Calculated properties

[r²SCAN+rVV10] cubic KSrHgBi (F-43m): band-gap shift per unit pressure = 11.5 meV/GPa, calculated volumetric deformation potential of the energy gap = -0.31 eV, calculated volume deformation potential of the minimum direct band gap = -0.34 eV, bulk modulus −V(∂P/∂V) = 27.0 GPa
[r²SCAN+rVV10] orthorhombic C10H10Br2CdN2 (Pnnm): band-gap shift per unit pressure = -101 meV/GPa, calculated volumetric deformation potential of the energy gap = 1.38 eV, calculated volume deformation potential of the minimum direct band gap = -0.19 eV, bulk modulus −V(∂P/∂V) = 13.7 GPa
[r²SCAN+rVV10] C7H8Cl3N4ORe (P-1): band-gap shift per unit pressure = -44.6 meV/GPa, calculated volumetric deformation potential of the energy gap = 0.61 eV, calculated volume deformation potential of the minimum direct band gap = 0.57 eV, bulk modulus −V(∂P/∂V) = 13.7 GPa
[r²SCAN+rVV10] triclinic C15H14BrNO4 (P1): band-gap shift per unit pressure = -97.5 meV/GPa, calculated volumetric deformation potential of the energy gap = 1.22 eV, bulk modulus −V(∂P/∂V) = 12.6 GPa
[r²SCAN+rVV10] WMoSeS3 (P3m1): band-gap shift per unit pressure = -26.5 meV/GPa, calculated volumetric deformation potential of the energy gap = 1.08 eV, calculated volume deformation potential of the minimum direct band gap = -1.69 eV, bulk modulus −V(∂P/∂V) = 40.6 GPa
[r²SCAN+U+rVV10] monoclinic RbWOBr4 (C2/m): band-gap shift per unit pressure = -110 meV/GPa, calculated volumetric deformation potential of the energy gap = 1.91 eV, calculated volume deformation potential of the minimum direct band gap = 1.60 eV, volume scaling exponent of the magnetic moment = 0.15, bulk modulus −V(∂P/∂V) = 17.3 GPa
[r²SCAN+U] Mg2Cr2O7 (P-1): band-gap shift per unit pressure = -8.7 meV/GPa, calculated volumetric deformation potential of the energy gap = 0.78 eV, calculated volume deformation potential of the minimum direct band gap = 0.83 eV, volume scaling exponent of the magnetic moment = 0.02, bulk modulus −V(∂P/∂V) = 90.4 GPa
[r²SCAN+U] triclinic SrV(BO3)2 (P-1): band-gap shift per unit pressure = -5.6 meV/GPa, calculated volumetric deformation potential of the energy gap = 0.61 eV, calculated volume deformation potential of the minimum direct band gap = 0.50 eV, volume scaling exponent of the magnetic moment = 0.32, bulk modulus −V(∂P/∂V) = 109 GPa